Calculated properties

## BaSrHf2O6 (P4/mmm), -1.5% biaxial strain in the (001) plane
DFT (PBEsol) results
energy relative to the unstrained cell: 8.807 meV/atom
mean in-plane stress, positive in tension: -6.671 GPa

## GeF$_{2}$ (germanium difluoride) (Pnma), under biaxial strain of +1.5% in the (010) plane
PBE+D3(BJ) results
energy relative to the unstrained cell: -0.171 meV/atom
mean in-plane stress, positive in tension: 0.378 GPa